First-principles data

Calculations on an O atom (bonded to 2 Si at 1.56 to 1.70 Å with an angle of 166°; 2.4 Å from the defect's centre; 3.8 Å into the amorphous SiO2 from the interface) at an O vacancy (charge +2; 2.6 Å into the amorphous SiO2 from the interface) in a stack of SiO2 on 4H-SiC(1-100) with HSE06 ΔSCF (remark: atoms' shifts narrowly missed their lab check; one small model of the interface) yield a core-level O 1s binding-energy shift (relative to the same atom without the defect) of 2.40 eV.
With DFT-HSE06, we obtain for an O vacancy with added H and F near the interface of orthorhombic Hf0.5Zr0.5O2(100) on amorphous SiO2 (offset 0.3 Å from interface no. 1 toward the interior of the orthorhombic Hf₀.₅Zr₀.₅O₂) (remark: one site in one model; this method missed its lab check) an isotropic Zr-91 hyperfine coupling of the atom with the most spin (charge state +1) of 57.6 MHz.
With optB88-vdW//rev-vdW-DF2, we obtain for the reaction MoO2(acac)2* + O* → MoO2(acac)* + CH3C(O)2CHC(CH3)O* on Mo(110) precovered with 4.6 O per nm² (1.75 nm² cell, acac: acetylacetonate) (remark: the same calculation in rev-vdW-DF2 missed its lab check on clean surfaces' barriers; the barrier may be too high, as the path starts above the reactants' lowest state; the path may rise further; only an estimate, as no saddle converged) an activation barrier from the separately adsorbed reactants of 2.89 eV.
With rev-vdW-DF2, we obtain for an ordered monolayer of the carboxylic acid C12H24O3 (R-COOH → RCOO* + H*, R = 11-hydroxyundecyl, H* on a surface anion) on pristine anatase TiO₂(101) (Γ = 5.17 molecules nm⁻², 2/cell) a number of gauche bonds in the tails of 0 per cell, a mean number of bonds to the surface of 1 per molecule and a mean bond length from the molecule's O to the surface's Ti of 1.92 Å.
Calculations on the reaction H(g) → H(surface) on bare ZrN(100) following hydrogen adsorption, 9.5 × 10¹⁴ cm⁻² H added (in-plane supercell area: 0.84 nm2) with rev-vdW-DF2//r2SCAN+rVV10 (remark: not checked against measurements) yield a mean reaction energy (from zero up to this coverage) of -2.43 eV.
With r2SCAN with HSE06 band edges, we obtain for magnesium-site antimony (SbMg) in orthorhombic ordered Mg₀.₅Zn₀.₅O in Pmc2₁ (ordered compound, μ_i set to the pure elements) (remark: not checked against measurements) a formation energy with Fermi level in mid gap of 4.22 eV and a most stable charge with Fermi level in mid gap of 1 e.
Calculations on a vacancy–yttrium defect pair (VO–YAl) in alpha-alumina (charge +1, spin 1/2, about C1 symmetry, nucleus: Al with 5 O at 1.79 to 1.98 Å, 2.94 Å from the atom with the most spin) with DD-PBE0 on HSE06 geometries yield a quadrupole coupling eQVzz/h of ²⁷Al of 4.44 MHz and a net spin on the atom (in its Voronoi cell) of 0.137 electrons.
With RPBE//rev-vdW-DF2, we obtain for the reaction Ti(N(CH3)2)2Cl2(g) + (CH3)3CNH2(g) → TiN(s) + 1/2 CH3CH(CH3)CH3(g) + 1/2 CH3C(CH2)CH3(g) + HN(CH3)2(g) + CH3NCH2(g) + 2 HCl(g) (remark: this method missed its lab check, putting depositions too far uphill) an electronic reaction energy of 1.94 eV, a reaction free energy with each gas at 1 bar (200 °C) of -0.34 eV, a reaction free energy with each gas at 1 bar (300 °C) of -0.73 eV and a reaction free energy with each gas at 1 bar (400 °C) of -1.13 eV.
Calculations on an O atom (bonded to 4 Zn; 3.09 Å from the defect) at an O vacancy holding one H (charge +1; as H on metal; the missing O was bonded to 4 Zn; nearest metals Zn at 1.8 Å, Zn at 1.9 Å, Zn at 2.6 Å, Zn at 2.7 Å and Zn at 3.1 Å) in amorphous gallium zinc oxide with an atomic Ga:Zn ratio of 1:5 with HSE06 on r2SCAN geometries (remark: such values missed their lab check; a learned potential made the glass) yield a quadrupole coupling C_Q of ¹⁷O of -2.80 MHz.
Calculations on a Ga atom (bonded to 5 O; 3.03 Å from the defect) at interstitial H (charge +1; as a hydroxyl; nearest metals Ga at 2.4 Å, Ga at 2.5 Å, Ga at 2.8 Å, Ga at 3.0 Å and Ga at 3.1 Å) in amorphous form of Ga₂O₃ with DFT-r2SCAN (remark: not checked against measurements; a learned potential made the glass; includes a lasting rearrangement of the glass; without the cell's charged background, about 0.2 eV higher per unit of positive charge; with the core hole its sign may differ) yield an initial-state Ga 1s binding-energy shift (relative to its element's mean in the defect-free film) of -0.02 eV and an initial-state Ga 1s binding-energy shift (relative to the same atom without the defect) of 0.26 eV.
Calculations on the band of the S-H stretch of weakly hydrogen-bonded SH2 bonded to Zn (the lower in wavenumber of 2 such; one mode per cell) at the reacting site before the step S-H* + MoO2Cl2 → S-MoO2Cl* + HCl on mixed adlayer of H₂S, SH and H on sphalerite-structure ZnS(110), formed by adsorbing one molecule per top-layer Zn and dissociating a third of the molecules (slab model with a cell area of 1.2 nm²) with rev-vdW-DF2 yield a mean length of the stretching bonds of 1.383 Å.
With r2SCAN ΔSCF on r2SCAN+rVV10 geometries, we obtain for an F atom (bonded to Si of the surface) of reacted hexafluorobutadiene (split into C4F5 (on Ni and Si) and F (on Si)) on bare NiSi(010), in the setting Pnma, whose b is the shortest axis (coverage 0.89 per nm²) (remark: not checked against measurements; the thin slab distorts; the surface is metastable, as it has a lower form; other products may be lower) a core-level F 1s binding-energy shift (relative to F bonded to C in gaseous C4F6, F-C 1.35 Å, after adding the adsorbate-free surface's work function) of -4.02 eV, an initial-state part of the F 1s shift (relative to F bonded to C in gaseous C4F6, F-C 1.35 Å, after adding the adsorbate-free surface's work function) of -1.28 eV and a final-state (screening) part of the F 1s shift (relative to F bonded to C in gaseous C4F6, F-C 1.35 Å, after adding the adsorbate-free surface's work function) of -2.74 eV.
Calculations on an ordered monolayer of the phosphonic acid C2H7O3P (R-PO(OH)2 → RPO3H* + ½ H2, R = ethyl) on clean NiAl(110) surface (Γ = 4.33 molecules nm⁻², 1/cell) with r2SCAN+rVV10 on rev-vdW-DF2 geometries (remark: not checked against measurements) yield a reaction energy per molecule (from the uncoated surface and the gas, negative if favourable) of -2.47 eV and a work function of the uncoated surface of 4.90 eV.
With PBEsol on HSE06 geometries, we obtain for a silver interstitial defect (Agᵢ) in gallium nitride (GaN) (charge +2, spin 1/2, about Cs symmetry, nucleus: Ga with 4 N at 1.94 to 1.96 Å, 2.68 Å from the atom with the most spin) a quadrupole coupling eQVzz/h of ⁶⁹Ga of -2.78 MHz and a net spin on the atom (in its Voronoi cell) of -0.001 electrons.
With DFT-r2SCAN, we obtain for an O atom (bonded to 2 In, 1 Ga and 1 Zn; 3.61 Å from the defect) at interstitial H (charge +1; as a hydroxyl; nearest metals In at 2.6 Å, Zn at 2.7 Å, In at 2.7 Å, Ga at 2.7 Å and In at 3.0 Å) in amorphous In-Ga-Zn oxide (In:Ga:Zn = 2:1:2) (remark: not checked against measurements; a learned potential made the glass; without the cell's charged background, about 0.2 eV higher per unit of positive charge; with the core hole its sign may differ) an initial-state O 1s binding-energy shift (relative to its element's mean in the defect-free film) of 0.09 eV and an initial-state O 1s binding-energy shift (relative to the same atom without the defect) of 0.07 eV.
With harmonic transition-state theory on RPBE//rev-vdW-DF2, we obtain for the elementary reaction SiH₂Cl₂* → SiHCl₂* + H* on the Si-terminated (111) surface of C54-phase TiSi₂ at a preadsorbed F coverage of 15.4 nm⁻² (periodic surface cell of 1.36 square nanometres) (remark: the surface itself rearranges; the layer rearranges into a lower form than its reference; the layer has a lower arrangement that the search missed; counts from the reactant's rearranged layer; may include a further rebuilding of the surface; may be too fast, as any rise to the separated fragments isn't counted; the reactant is unbound in this method, so this means little) a log10 of the forward rate constant in s⁻¹ (200 °C) of -10.7, a log10 of the forward rate constant in s⁻¹ (300 °C) of -6.8 and a log10 of the forward rate constant in s⁻¹ (400 °C) of -4.0.
Calculations on gallium-site platinum (PtGa) in gallium arsenide (GaAs) (charge -2, spin 1/2, about Cs symmetry, nucleus: As with 1 Pt at 2.42 Å and 3 Ga at 2.43 to 2.44 Å, 2.42 Å from the atom with the most spin) with r2SCAN on HSE06 geometries (remark: the isotropic part lacks core polarization; in a test radical the isotropic part was over 25% off the all-electron value) yield an isotropic ⁷⁵As hyperfine coupling a of 433 MHz and an axial ⁷⁵As hyperfine coupling b (A∥ = a + 2b) of 47.2 MHz.
With LAK on r2SCAN geometries, we obtain for an O atom (bonded to 3 In and 1 Ga at 1.93 to 2.22 Å) in amorphous mixed oxide of indium, gallium and zinc in the atomic proportions 2:1:1 (pristine structure from quench run 8) (remark: such values missed their lab check; a learned potential made the glass) a quadrupole coupling C_Q of ¹⁷O of -2.00 MHz.
With DFT-r2SCAN, we obtain for an O atom (bonded to 3 In; 3.27 Å from the defect) at an O vacancy (charge +2; the missing O was bonded to 3 In and 1 Ga; nearest metals In at 2.4 Å, Ga at 2.5 Å, In at 2.5 Å, In at 2.6 Å and Ga at 3.3 Å) in amorphous indium gallium oxide with an atomic In:Ga ratio of 2:1 (remark: such values missed their lab check; a learned potential made the glass; includes a lasting rearrangement of the glass) a quadrupole coupling C_Q of ¹⁷O of 3.86 MHz and a field-gradient asymmetry η of 0.28.
Calculations on an O atom (bonded to 4 In; 3.45 Å from the defect) at interstitial H (charge -1; as H on metal; nearest metals In at 1.9 Å, In at 2.0 Å, In at 2.9 Å, In at 3.3 Å and In at 3.4 Å) in amorphous form of In₂O₃ with DFT-r2SCAN (remark: such values missed their lab check; a learned potential made the glass; the structure isn't a minimum in HSE06; usually not the lowest form at this charge) yield a quadrupole coupling C_Q of ¹⁷O of 2.58 MHz and a field-gradient asymmetry η of 0.70.
Calculations on the F recoil in aluminum fluoride (AlF₃) (α-AlF₃, 2 Al neighbours, 176-atom supercell at 0 K, PKA direction ≈3° from [101̄0], 49° from the closest bond direction, impact parameter 0.3 Å with the F atom 5.0 Å ahead) with r2SCAN molecular dynamics yield a greatest kinetic energy of any other atom (after a recoil of 29.7 eV) of 11.7 eV.
With r2SCAN+rVV10, we obtain for the band of the bend of OH bonded to two Hf (mixed with the antisymmetric Hf-O stretch of O bonded to two Hf; the 2nd highest in wavenumber of 4 such; 2 modes per cell) at the reacting site after the step O-H* + HfCl4 → O-HfCl3* + HCl on a-HfO₂ (6.7 OH/nm²) (slab model with a cell area of 1.2 nm²) (remark: such values missed their lab check in r2SCAN+rVV10; one small patch, and a learned potential made the glass; the product may have lower forms) a harmonic wavenumber of the band's lowest mode of 811 cm-1, a harmonic wavenumber of the band's highest mode of 825 cm-1, a harmonic wavenumber (as seen by a field normal to the surface) of 812 cm-1 and a harmonic wavenumber (as seen by a field parallel to the surface) of 822 cm-1.
With r2SCAN+rVV10, we obtain for single-layer α-In₂Se₃-structured AlGaTe₃ with atomic planes Te/Al/Te/Ga/Te from the bottom up (relaxed from polar initial positions, fourfold metal on the lower side, sixfold on the upper) (remark: the polar form is unstable; another form is lower than the polar one) a lattice constant of 4.097 Å.
With ωB97M-V//ωB97X-D3(BJ), we obtain for the gas-phase ligand exchange Pt(CH3)2(cod) + SiH2Cl2 → PtH(CH3)(cod) + SiHCl2CH3 (cod: 1,5-cyclooctadiene) (remark: not checked against measurements; part of the path wasn't followed, so the barrier may be higher) a transition-state enthalpy at 298 K (relative to the separated reactants, singlet path, step 2 of 2) of 45.4 kJ/mol.